Calculated properties

Q: What does r2SCAN+SOC give for a neutral Al self-interstitial in Sr4Mg3Al in P4/mmm (simulation box of 32 atoms)?
A: The electronic DOS in a window of about ±0.4 eV centered on the Fermi energy is 0.709 states/eV per atom.

Q: What does r2SCAN give for Cs2CuMnCl6 in I4/mmm?
A: The calculated max. energy gap near EF is 1.666 eV and the calculated energy gap between occupied and unoccupied states is 0.000 eV.

Q: What does r2SCAN give for a freestanding sheet of ZnMoF6 in C2/m (layer number N = 1) (remark: doubtful: it includes the strain energy of another functional's geometry)?
A: The ΔHf is -2.58 eV/atom.

Q: What does r2SCAN give for In3Ga4P2As5 in Cm?
A: The ΔHf is -0.42 eV/atom.

Task: estimate the rVV10 result for a freestanding sheet of TiS2 in C2/m (3L).
Answer: work function 5.98 eV

Task: estimate the r2SCAN result for Nb4AgAu3In4 in Imm2.
Answer: mass density 11.27 g/cm³, avg. NN distance rNN 2.771 angstrom, lattice constant a 4.662 angstrom, b 11.96 angstrom, cell parameter along the c axis 8.085 angstrom and average distance between Au and its 11 nearest neighbours 2.960 angstrom

Q: What does TM give for Hf substituting for Zr in ZrAu2Al in Fm-3m (1 in 8) (remark: doubtful: it includes the strain energy of another functional's geometry)?
A: The substitution energy is 0.14 eV.

Task: estimate the PET-MAD-S 1.6 (machine-learned potential) result for the (010) surface of FrAsH in C2/m (8.6 Å film).
Answer: surface energy 0.39 J m-2

Q: What does r2SCAN+SOC give for the Ca2VIr3 (10-10) surface in P63/mmc (4.7 Å thick)?
A: The electronic DOS in a window of about ±0.2 eV centered on the Fermi energy is 0.967 states/eV per atom.

Q: What does PBEsol give for the TiRhCu (110) surface in I4mm (4.4 Å thick)?
A: The surface energy is 1.98 J m-2.

Task: estimate the WC result for a Hg substitutional on Al in ZrAuAl2 in P4/mmm (1 out of 16) (remark: doubtful: it includes the strain energy of another functional's geometry).
Answer: substitution energy 0.42 eV

Task: estimate the r2SCAN result for YNi4Ga2Al in R-3m.
Answer: atomic volume 14.2 Å³/atom

Task: estimate the PBEsol result for Au5Cu2Ni2 in Imm2.
Answer: ΔHf 0.02 eV/atom

Task: estimate the r2SCAN result for a neutral Sc vacancy (next to 1 Rh, 3 Sc and 12 Zn) in Sc3RhZn8 in Cm (simulation box of 36 atoms).
Answer: average outward displacement of the defect's nearest neighbors -0.009 angstrom and maximum host-atom displacement Δr_max 0.181 angstrom

Q: What does PBEsol give for the Co3Ge2 (10-11) surface in R-3m (16.6 Å thick)?
A: The electronic DOS in a window of about ±0.2 eV centered on the Fermi energy is 1.130 states/eV per atom, the spin polarisation in the vicinity of the Fermi level is -41.77 % and the maximum site-projected spin moment is 1.249 μB.

Q: What does HSE06 give for the NbMn4P2 (001) surface in P42/mnm (7.2 Å thick)?
A: The electronic DOS in a window of about ±0.4 eV centered on the Fermi energy is 0.469 states/eV per atom.